{"formula": "production of SiH₃O⁻ plus AlCl₂ by dissociative attachment of a free electron to vapor-phase AlCl₂(OSiH₃)", "xc": "r²SCAN-D4//ωB97X-D3(BJ)", "remark": "not checked against measurements", "thermochemical threshold energy at 0 K [eV]": 2.33}
{"formula": "gas-phase dissociative electron attachment e⁻ + InMe2(SMe) → InMe(SMe)⁻ + CH3", "xc": "ωB97M-V//ωB97X-D3(BJ)", "remark": "not checked against measurements", "thermochemical threshold energy at 0 K [eV]": 0.85}
{"formula": "the gas-phase dissociative electron attachment e⁻ + NHCl → NCl + H⁻", "xc": "ωB97M-V//ωB97X-D3(BJ)", "remark": "not checked against measurements", "thermochemical threshold energy at 0 K [eV]": 2.55}
{"formula": "dissociative electron attachment to gas-phase WCl₅(C₂H₄) yielding Cl⁻ and WCl₄(C₂H₄)", "xc": "r²SCAN-D4//ωB97X-D3(BJ)", "remark": "not checked against measurements; a ground state's spin is unsure", "thermochemical threshold energy at 0 K [eV]": -1.00}
{"formula": "EI fragmentation Ta(NH₂)₂ + e⁻ → [NH₂]⁺ + Ta(NH₂) + 2e⁻ (gas phase)", "xc": "r²SCAN-D4//ωB97X-D3(BJ)", "remark": "not checked against measurements", "thermochemical threshold energy at 0 K [eV]": 15.37}
{"formula": "dissociative electron ionisation of an isolated RuF(CO)₃ molecule into Ru(CO)₃⁺, atomic fluorine and 2 outgoing electrons", "xc": "PBE0-D3(BJ)//ωB97X-D3(BJ)", "remark": "not checked against measurements", "thermochemical threshold energy at 0 K [eV]": 11.60}
{"formula": "the gas-phase dissociative ionization e⁻ + SbOCl → SbCl + O⁺ + 2 e⁻", "xc": "ωB97M-V//ωB97X-D3(BJ)", "remark": "not checked against measurements", "thermochemical threshold energy at 0 K [eV]": 18.13}
{"formula": "gas-phase ion-pair formation e⁻ + OsMe2 → OsMe⁺ + CH3⁻ + e⁻", "xc": "B2GP-PLYP-D3(BJ)//ωB97X-D3(BJ)", "remark": "not checked against measurements", "thermochemical threshold energy at 0 K [eV]": 10.58}